First-principles data

Task: estimate the HSE result for YScO2(11-20) [R-3m, #166] (10.6 Å slab) (remark: doubtful: it includes the strain energy of another functional's geometry).
Answer: γ_surf 1.1 J/m^2

Q: What does GGA-PBEsol give for the (110) surface of SrAuBi [F-43m] (10.0 Å film)?
A: The average distance from each atom to its closest neighbor is 2.949 angstrom, the film thickness measured between the outermost atomic centers is 7.716 angstrom and the minimum nearest-neighbour distance is 2.893 angstrom.

Q: What does HSE give for calcium hexafluorotitanate (CaTiF6) [C2/m, #12]?
A: The calculated band gap E_g is 7.1 eV.

Task: estimate the r²SCAN result for CaAuIn(1 0 0) [Pnma, #62] (3.6 Å slab).
Answer: work function Φ 2.9 eV

Q: What does HSEsol give for As substituting for O in corundum-type In2O3 [R-3c] (1 in 24) (remark: doubtful)?
A: The calculated widest gap in the density of states around E_F is 1.016 eV.
Experiment gives undoped In2O3 (corundum (α), R-3c) an optical gap of 3.7 eV.

Q: What does DFT-LDA give for CsNaHgF6(11-20) [P312, #149] (8.9 Å slab)?
A: The EA is 7.8 eV.

Task: estimate the r²SCAN result for Si2C [I-4m2].
Answer: cell length a 3.301 angstrom, unit-cell parameter c 14.36 angstrom, density ρ 2.893 g/cm³, average distance from each atom to its closest neighbor 1.996 angstrom and minimum nearest-neighbour distance 1.940 angstrom

Q: What does WC give for CuHgInTe3(0 1 0) [Cm, #8] (11.1 Å slab)?
A: The ionization potential is 4.7 eV.

Q: What does PET-MAD-S 1.6 (machine-learned potential) give for In4Al4N2As3P3 [Cm, #8]?
A: The B_0 is 77 GPa.

Task: estimate the HSE result for TbCuGe [P63mc].
Answer: calculated band gap E_g 0.0 eV

Q: What does r²SCAN+rVV10 give for magnesium incorporated on the silver sublattice (site 3 of 4) in Pt3Ag2 [P1, #1] (on 1 of 12 sublattice sites)?
A: The energy of substitution is -2.0 eV.

Task: estimate the r²SCAN result for CaMg2PBi [P3m1].
Answer: reciprocal of the direction-averaged inverse hole effective mass 0.247 mₑ

Task: estimate the GGA-PBEsol result for ordered YAs0.5Sb0.5(11-20) [P63/mmc, #194] (4.2 Å slab).
Answer: ionization potential 4.8 eV

Task: estimate the r²SCAN+SOC result for RhCu4Zn5(1 1 0) [P4/mmm, #123] (6.3 Å slab).
Answer: electronic density of states near the Fermi level (within about 0.2 eV) 0.348 states/eV per atom

Task: estimate the r²SCAN result for ordered Pb4MgTe0.5S2.5Se2 [Amm2, #38].
Answer: reciprocal of the direction-averaged inverse hole effective mass 0.250 mₑ

Q: What does AM05 give for a neutral missing hafnium atom in Y2HfRh2 [P4/mbm, #127] (30-atom simulation cell, with respect to the elemental phases) (remark: doubtful: it includes the strain energy of another functional's geometry)?
A: The E_f is 2.1 eV.

Task: estimate the GGA-PBEsol result for Ta4Rh5(1 0 0) [I4/mmm, #139] (4.2 Å slab).
Answer: electronic density of states near the Fermi level (within about 0.2 eV) 0.960 states/eV per atom

Task: estimate the HSE06@PBE result for a sheet of Sn3S4Se2 [C2/m] (1 layer).
Answer: ionization potential 6.7 eV

Q: What does DFT-LDA give for elpasolite K2NaCrF6 (remark: doubtful: it includes the strain energy of another functional's geometry)?
A: The E_form is -3.1 eV atom⁻¹.

Q: What does HSE give for aluminum incorporated on the vanadium sublattice in TiVO4 [Pca21, #29] (on 1 of 8 sublattice sites)?
A: The cell spin magnetic moment is 6 μB and the largest local spin magnetic moment μ_spin is 0.809 μB.

Q: What does HISS give for aluminum incorporated on the molybdenum sublattice in A15 Mo3Sn (on 1 of 24 sublattice sites)?
A: The electronic density of states near the Fermi level (within about 0.4 eV) is 0.414 states/eV per atom.

Q: What does r²SCAN give for the (10-10) surface of Sc4PtCu2Ga [R-3m] (5.3 Å film)?
A: The γ_surf is 1.6 J/m^2.

Task: estimate the r²SCAN result for a neutral Zn vacancy (5-fold site) in Sr2Zn3Ga5 [P-4m2] (30-atom cell).
Answer: electronic density of states near the Fermi level (within about 0.4 eV) 0.356 states/eV per atom

Task: estimate the rMS-RPBEl result for Rb2PbSnGeSe4 [Cm, #8] (remark: doubtful: it includes the strain energy of another functional's geometry).
Answer: mixing enthalpy with respect to C2/m Rb2PbSn2Se4 and C2/m Rb2PbGe2Se4 -4.093 meV per atom

Task: estimate the BEEF-vdW result for trirutile Cr2WO6(1 0 0) (9.1 Å slab) (remark: not the ground state).
Answer: net magnetization 0.7 μB per atom

Task: estimate the HSE result for a neutral gold-on-cesium antisite defect in CsAgAu2Se2 [C2/m, #12] (periodic cell with 36 atoms).
Answer: calculated widest gap in the density of states around E_F 2.140 eV and calculated highest occupied to lowest unoccupied eigenvalue gap 2.140 eV

Q: What does MACE-MPA-0 (machine-learned potential) give for CuMnBiSe3 [P21/m, #11] (remark: not the ground state; without LO-TO splitting)?
A: The highest optical phonon frequency at Γ is 188 cm^-1.

Task: estimate the rVV10 result for cobalt incorporated on the bismuth sublattice (next to 6 Te) in sulphotsumoite (Bi3Te2S) (on 1 of 18 sublattice sites) (remark: doubtful).
Answer: energy of substitution 1.5 eV

Task: estimate the r²SCAN+rVV10 result for W2MoN3(11-20) [P-6m2, #187] (4.3 Å slab).
Answer: work function Φ 4.4 eV

Task: estimate the GGA-PBEsol result for In2GaF6 [C2/m, #12].
Answer: atomic volume 14 Å^3/atom

Task: estimate the r²SCAN result for a neutral platinum-on-yttrium antisite defect in YPtAuIn [F-43m, #216] (periodic cell with 32 atoms).
Answer: average outward breathing displacement of the defect's nearest neighbours -0.199 angstrom and maximum host-atom displacement 0.217 angstrom

Task: estimate the GGA-PBEsol result for TiCoAl [P-62m, #189].
Answer: lowest optical phonon frequency at Γ (imaginary shown as negative) 146.7 cm^-1